When interstitial hydrogen close to the interface of a-Al2O3 on 1L WSe2 (0.4 Å into the monolayer WSe2 from interface 2, bonded to 1 O at charge +1, bonded to 1 Al at charge -1) is calculated with TASK (remark: one site in one model; includes a wider rearrangement of the stack; not converged with the cell's size; its depth differs with its charge; the same calculation in HSE06 missed its lab check), the Et − EV (+1/-1, ML WSe2) is 1.29 eV. When a Se vacancy with added NH near the interface of amorphous HfO2 on monolayer WSe2 (1.6 Å into the monolayer WSe2 from interface 1) is calculated with HISS (remark: one site in one model; a metastable level in HSE06; the passivant doesn't stay bonded at the defect; the same calculation in HSE06 missed its lab check), the Et − EV (-1/-2, ML WSe2) is 1.55 eV.